With r2SCAN meta-GGA, we obtain for orthorhombic NaLuTiO4 (Pnma) an electron self-trapping energy of 1.07 eV, a depth of the self-trapped electron's level of 2.29 eV and a depth of the level of an electron self-trapped on Ti of 2.29 eV.

With r2SCAN meta-GGA, we obtain for K3VO4 (Pnma) an electron self-trapping energy of 0.92 eV, a depth of the self-trapped electron's level of 2.10 eV and a depth of the level of an electron self-trapped on V of 2.10 eV.

With r2SCAN meta-GGA, we obtain for orthorhombic NaCaVO4 (Cmcm) an electron self-trapping energy of 0.87 eV and a depth of the self-trapped electron's level of 1.99 eV.

Calculations on monoclinic lithium orthotantalate (P2/c) with r2SCAN meta-GGA yield an electron self-trapping energy of 0.92 eV, a depth of the self-trapped electron's level of 2.42 eV and a depth of the level of an electron self-trapped on Ta of 2.42 eV.

Calculations on cubic cesium hexafluoronickelate(IV) (Fm-3m) with r2SCAN meta-GGA yield an electron self-trapping energy of 1.24 eV and a depth of the self-trapped electron's level of 2.55 eV.

With r2SCAN meta-GGA, we obtain for monoclinic KVO3·H2O (P2_1) an electron self-trapping energy of 0.81 eV, a depth of the self-trapped electron's level of 1.89 eV and an electron hopping barrier of 0.18 eV.

Calculations on orthorhombic lithium titanyl phosphate (Aem2) with r2SCAN meta-GGA yield an electron self-trapping energy of 0.88 eV, a depth of the self-trapped electron's level of 1.96 eV and a depth of the level of an electron self-trapped on Ti of 1.96 eV.

Calculations on tetragonal RbLaMo2O8 (I-4) with r2SCAN meta-GGA yield an electron self-trapping energy of 0.88 eV, a depth of the self-trapped electron's level of 2.00 eV and a depth of the level of an electron self-trapped on Mo of 2.00 eV.

Calculations on tetragonal Cs3WO4F (I4/mcm) with r2SCAN meta-GGA yield an electron self-trapping energy of 1.13 eV, a depth of the self-trapped electron's level of 2.76 eV and a depth of the level of an electron self-trapped on W of 2.76 eV.

With r²SCAN+rVV10, we obtain for monoclinic potassium tetrachloroborate (P2_1) an electron self-trapping energy of 1.74 eV and a depth of the self-trapped electron's level of 4.70 eV.

With r2SCAN meta-GGA, we obtain for monoclinic KNbB2O6 (Cc) an electron self-trapping energy of 0.60 eV, a depth of the self-trapped electron's level of 1.71 eV and a depth of the level of an electron self-trapped on Nb of 1.71 eV.

Calculations on TlSnF7 (P21) with r²SCAN+rVV10 (remark: no self-trapped carrier was found) yield an electron self-trapping energy of 0.00 eV.

Calculations on monoclinic CsVTeO5 (P2_1/c) with r2SCAN meta-GGA yield an electron self-trapping energy of 1.14 eV, a depth of the self-trapped electron's level of 2.41 eV and a depth of the level of an electron self-trapped on V of 2.41 eV.

With r2SCAN meta-GGA, we obtain for La2W3O12 (C2/c) an electron self-trapping energy of 0.64 eV, a depth of the self-trapped electron's level of 1.65 eV and a depth of the level of an electron self-trapped on W of 1.65 eV.

Calculations on Li3VO4 (Pmn21) with r2SCAN meta-GGA yield an electron self-trapping energy of 0.94 eV and a depth of the self-trapped electron's level of 1.98 eV.

With r2SCAN meta-GGA, we obtain for trigonal BiCdSbO6 (P312) (remark: no self-trapped carrier was found) an electron self-trapping energy of 0.00 eV.